{"formula": "TlCuSe", "sg": "P63/mmc", "xc": "r²SCAN", "volume [Å³ per atom]": 23.9}
{"formula": "full-Heusler Co2MnGe", "case": "biaxially strained by +3% in the (001) plane, cell otherwise fixed", "xc": "DFT-LDA", "orbital moment of the most magnetic element [μB]": 0.019, "energy relative to the unstrained cell [meV/atom]": 30.13, "mean in-plane stress, positive in tension [GPa]": 13.63}
{"formula": "C7H3F2P", "sg": "P21/m", "xc": "SevenNet-l3i5+D3(BJ) (machine-learned potential)", "remark": "doubtful: it relaxed to a cell whose proportions differ from the given one's by over 8%", "volume [Å³ per atom]": 12.4}
{"formula": "Al4CuTi2", "sg": "R-3m", "xc": "SevenNet-0 (machine-learned potential)", "remark": "doubtful: it relaxed to a cell whose proportions differ from the given one's by over 8%", "volume [Å³ per atom]": 15.7}